Calculated properties

Within HSE06, N-decorated O vacancy near the interface of amorphous HfO₂ on amorphous In₂O₃ (at a depth of 1.3 Å in amorphous In₂O₃ from interface 1) (remark: one site in one model; the glass itself may hold the carrier; the passivant doesn't stay bonded at the defect; the defect moves or rebonds away from this site; includes a wider rearrangement of the stack; an unsure charge correction; this method missed its lab check) is found to have a +5/+4 CTL referenced to the VBM of amorphous In₂O₃ of 1.56 eV.